Simulation summary

Ba$_2$Cu$_2$BiS$_5$ (space group C2/m, monoclinic) by PET-MAD-S 1.6 (machine-learned potential) -> lowest optical phonon at the zone centre (negative if imaginary) 50.38 cm⁻¹
IrNiO$_4$, (001) thin film, approximately 10 Å thick, indexed in the ordered unit cell, with N on the outermost O sites by hybrid DFT (HSE06) (remark: doubtful) -> ionization potential 6.11 eV